Simulation summary

Within r2SCAN, an undercoordinated C site (three Si neighbors, one dangling bond) to which H has been added near the boundary between SiO2 and the polar planes of 4H-SiC (model 2) (at a depth of 0.9 Å in 4H-SiC, measured from interface 2 between its C face (000-1) and SiO2) (remark: one site in one model; a lower structure may be missing; the same calculation in HSE06 missed its lab check) is found to have a binding energy (positive if bound) relative to interstitial H 7.2 Å into the 4H-SiC (Fermi level at the VBM of 4H-SiC) of 3.03 eV, a binding energy (positive if bound) relative to interstitial H 7.2 Å into the 4H-SiC (Fermi level at mid-gap of 4H-SiC) of 4.33 eV and a binding energy (positive if bound) relative to interstitial H 7.2 Å into the 4H-SiC (Fermi level at the CBM of 4H-SiC) of 2.05 eV.